Calculated properties

| Formula | System | Theory | Remark | Result |
|---|---|---|---|---|
| bare Cu(111) | reaction [C4H9S]* + Zr(NMe2)4 → NMe2* + [C4H9S]Zr(NMe2)3* (Zr(NMe2)4 = tetrakis(dimethylamido)zirconium) at a full inhibitor layer of butanethiol (bound by BuSH → C4H9S* + ½ H2; 6.1 per nm²), 1.48 nm² cell | rev-vdW-DF2//r2SCAN+rVV10 | not checked against measurements; a product has no bond to the surface, and might desorb; a surface atom is drawn up, over an unknown barrier | reaction energy before product desorption, relative to the separated reactants 2.08 eV; reaction energy from the separated reactants to the separated products 3.98 eV |
| near-interface O vacancy in Al2O3/Si(001) | interface 1: Al2O3/top Si(001) face, depth into amorphous Al2O3: 4.3 Å, site coordination: 3 Al | r²SCAN | one site in one model; includes a wider rearrangement of the stack; not converged with the cell's size; an unsure charge correction; a lower structure may be missing; the same calculation in HSE06 missed its lab check | effective U for charge state +1 -0.99 eV |
| InGaZnO4 (amorphous, quench rate = 270 K/ps) | In atom (bonded to 6 O at 2.07 to 2.31 Å), defect-free, melt-quenched sample 5 | r2SCAN with semicore states | such values missed their lab check, which had only other elements; a learned potential made the glass; the sign means little, as η is near 1 | ¹¹⁵In nuclear quadrupole coupling constant (C_Q) -176 MHz |
| a free-standing (010) film of 7 cation layers cut from polar orthorhombic (Pca21) Hf0.5Zr0.5O2 | polar axis c, Hf and Zr in alternate planes, bare | LDA on r2SCAN+rVV10 geometries | not checked against measurements | surface energy γ (mean of both faces) 2.21 J/m²; excess energy over the monoclinic bulk crystal (space group P21/c) 565.9 meV per cation; parent bulk phase energy with the monoclinic (P21/c) bulk set to zero 43.3 meV per cation; abs. face-to-face vacuum-level offset 0.09 eV |